[PBEsol + dilute-defect thermodynamics] orthorhombic calcium monosilicide (CaSi) (space group #63), substitutional Si (Si_Ca) in the off-centre configuration (remark: not checked against measurements): effective formation energy at low temperature (stoichiometric crystal) = 1.94 eV
[RPBE + dilute-defect thermodynamics] tetragonal vanadium trialuminide (Al₃V) (space group #139), vanadium antisite on the Al site, the 4d Al site, D022 structure (remark: not checked against measurements; it's magnetic in only some functionals): effective formation energy at low temperature (stoichiometric crystal) = 1.50 eV
[RPBE + dilute-defect thermodynamics] orthorhombic Al₃Ni (space group #62), Ni antisite on the Al site, the 4c Al site (remark: not checked against measurements): effective formation energy at low temperature (stoichiometric crystal) = 1.29 eV
[r2SCAN + dilute-defect thermodynamics] cubic trimolybdenum silicide (Mo₃Si) (space group #223), Mo interstitial, having pushed one Si off its site (remark: not checked against measurements): effective formation energy at low temperature (stoichiometric crystal) = 8.02 eV
[r2SCAN + dilute-defect thermodynamics] cubic Zr₃Al (space group #221), Al interstitial (remark: not checked against measurements; a host atom left its site as it relaxed): effective formation energy at low temperature (stoichiometric crystal) = 3.90 eV
[RPBE + dilute-defect thermodynamics] rhombohedral Al₅Mo (space group #167), Mo antisite on the Al site, the 18e Al site (remark: not checked against measurements): effective formation energy at low temperature (stoichiometric crystal) = 2.14 eV
[PBEsol + dilute-defect thermodynamics] tetragonal niobium trialuminide (Al₃Nb) (space group #139), Al antisite on the Nb site, D022 structure (remark: not checked against measurements): effective formation energy at low temperature (stoichiometric crystal) = 2.53 eV
[RPBE + dilute-defect thermodynamics] cubic PdAl (space group #198), Al vacancy (remark: not checked against measurements): effective formation energy at low temperature (stoichiometric crystal) = 1.60 eV
[PBEsol + dilute-defect thermodynamics] cubic Al₂Y (space group #227), Al vacancy (remark: not checked against measurements): effective formation energy at low temperature (stoichiometric crystal) = 1.72 eV
[PBEsol + dilute-defect thermodynamics] orthorhombic titanium monosilicide (TiSi) (space group #62), Ti antisite on the Si site (remark: not checked against measurements; it's magnetic in only some functionals): effective formation energy at low temperature (stoichiometric crystal) = 3.33 eV
[RPBE + dilute-defect thermodynamics] cubic ruthenium aluminide (RuAl) (space group #221), Al interstitial, having pushed one Ru off its site (remark: not checked against measurements; may not be converged with the cell's size; may depend on the cell's size): effective formation energy at low temperature (stoichiometric crystal) = 5.21 eV
[r2SCAN + dilute-defect thermodynamics] cubic zirconium trialuminide (Al₃Zr) (space group #221), Zr interstitial (remark: not checked against measurements): effective formation energy at low temperature (stoichiometric crystal) = 3.56 eV
[PBEsol + dilute-defect thermodynamics] tetragonal Re₂Al (space group #139), Re vacancy (remark: not checked against measurements): effective formation energy at low temperature (stoichiometric crystal) = 2.74 eV
[r2SCAN + dilute-defect thermodynamics] orthorhombic HfAl (space group #63), Hf vacancy (remark: not checked against measurements): effective formation energy at low temperature (stoichiometric crystal) = 3.04 eV
[RPBE + dilute-defect thermodynamics] MoSi2 (space group I4/mmm), interstitial Si (remark: not checked against measurements; may not be converged with the cell's size): effective formation energy at low temperature (stoichiometric crystal) = 4.97 eV
[RPBE + dilute-defect thermodynamics] tetragonal titanium trialuminide (Al₃Ti) (space group #139), Ti vacancy, D022 structure (remark: not checked against measurements): effective formation energy at low temperature (stoichiometric crystal) = 1.27 eV
[r2SCAN + dilute-defect thermodynamics] orthorhombic dinickel silicide (Ni₂Si) (space group #62), Ni vacancy, the 4c Ni site whose nearest neighbor is Si at 2.29 Å (remark: not checked against measurements): effective formation energy at low temperature (stoichiometric crystal) = 0.89 eV
[RPBE + dilute-defect thermodynamics] HfSi (space group Pnma), Si on Hf's site (remark: not checked against measurements): effective formation energy at low temperature (stoichiometric crystal) = 2.86 eV
[RPBE + dilute-defect thermodynamics] CuAl2 (space group I4/mcm), interstitial Al, having pushed one Cu off its site (remark: not checked against measurements): effective formation energy at low temperature (stoichiometric crystal) = 1.30 eV
[PBEsol + dilute-defect thermodynamics] cubic Al₂Sc (space group #227), Sc interstitial, having pushed one Al off its site (remark: not checked against measurements): effective formation energy at low temperature (stoichiometric crystal) = 4.35 eV
[r2SCAN + dilute-defect thermodynamics] tetragonal pentamolybdenum trisilicide (Mo₅Si₃) (space group #140), Si antisite on the Mo site, the 16k Mo site (remark: not checked against measurements): effective formation energy at low temperature (stoichiometric crystal) = 2.45 eV
[r2SCAN + dilute-defect thermodynamics] tetragonal ditantalum silicide (Ta₂Si) (space group #140), Ta interstitial, having pushed one Si off its site (remark: not checked against measurements): effective formation energy at low temperature (stoichiometric crystal) = 7.75 eV
[PBEsol + dilute-defect thermodynamics] orthorhombic zirconium monosilicide (ZrSi) (space group #63), Zr interstitial, having pushed one Si off its site (remark: not checked against measurements; may not be converged with the cell's size): effective formation energy at low temperature (stoichiometric crystal) = 8.09 eV
[PBEsol + dilute-defect thermodynamics] TiSi2 (space group Cmcm), interstitial Si (remark: not checked against measurements): effective formation energy at low temperature (stoichiometric crystal) = 4.44 eV